When Ga3TiSn2N2 in P3m1 is calculated with RPA@r2SCAN, the formation energy is -0.1 eV per atom.
We ran DFT-PBEsol on CdSSe5Zn5 in No. 156 and found that its elastic constant C33 is 121.9 GPa, its elastic constant C44 is 21.34 GPa, its Poisson's ratio (Hill average) is 0.324, its longitudinal speed of sound in a polycrystal is 4.329 km/s, its transverse speed of sound in a polycrystal is 2.210 km/s and its elastic Debye temperature is 260.3 K.
When GeO8S2Sr in No. 166 is calculated with DFT-HSE06, the volume is 13 Å³ per atom.
When AgAlO2 in P63/mmc (+1.2% biaxial strain in the (11-20) plane) is calculated with DFT-HSE06, the onset of strong absorption (10 per μm) is 4.183 eV, the reflectance at 589 nm is 13.29 %, the refractive index at 589 nm is 2.148, the extinction coefficient at 589 nm is 0.000, the refractive index at 193 nm is 1.664 and the extinction coefficient at 193 nm is 1.233.
We ran DFT-HSE06 on Ca2AuCu4As3 in P-4m2 and found that its calculated band gap is 0.0 eV.
We ran DFT-r2SCAN on In2AgSb in P4/mmm and found that its density is 7.795 g/cm³, its mean distance to the nearest neighbour is 3.202 Å, its lattice constant a is 4.809 Å, its lattice constant c is 4.230 Å and its mean distance from the In site to its 8 nearest neighbours is 3.202 Å.
We ran MACE-MPA-0 (machine-learned potential) on Cu4MnS5 in No. 82 ((001) plane strained biaxially by +2%) and found that its volume is 18 Å³ per atom.
We ran DFT-HSE06 on Au4Ge3SiY4 in No. 8 ((010) plane strained biaxially by +2.4%) and found that its volume is 21 Å³ per atom.
When Ge3Nb2SiTa4Zr2 in No. 107 (uniaxial strain ε = +0.8% along [001]) is calculated with DFT-r2SCAN, the lattice constant a is 5.362 Å, the lattice constant c is 14.91 Å, the density is 10.37 g/cm³, the mean distance to the nearest neighbour is 2.722 Å, the shortest distance from Ge to its first shell of neighbours is 2.728 Å and the longest distance from Ge to its first shell of neighbours is 2.787 Å.
When Pb3ZrTiSnO9 in Cm (-1.5% biaxial strain in the (010) plane) is calculated with DFT-r2SCAN, the longest distance from Sn to its first shell of neighbours is 2.095 Å and the strain normal to the (010) plane is 1.019 %.
When nevskite (BiSe) (uniaxial strain ε = +0.75% along [1-100]) is calculated with r2SCAN+D3(BJ), the lattice constant a is 4.234 Å, the lattice constant c is 23.32 Å, the density is 7.965 g/cm³, the mean distance to the nearest neighbour is 2.921 Å, the shortest distance from Se to its first shell of neighbours is 2.857 Å and the longest distance from Se to its first shell of neighbours is 3.098 Å. In experiments on unstrained BiSe (P-3m1), a = 5.99 Å (298 K). In experiments on unstrained BiSe (nevskite, P-3m1), the density is 8.31 g/cm³ (from X-ray cell).
When Co4Nb5W in No. 123 is calculated with DFT-r2SCAN, the elastic constant C33 is 338.6 GPa, the elastic constant C44 is 37.08 GPa and the Poisson's ratio (Hill average) is 0.407.